r²SCAN+U predicts that CsNpNbO6 (space group Imma) has an average Bader volume of Cs of 39.0 Å3, an average Bader volume of Np of 14.0 Å3, an average Bader volume of Nb of 8.9 Å3 and an average Bader volume of O of 15.5 Å3.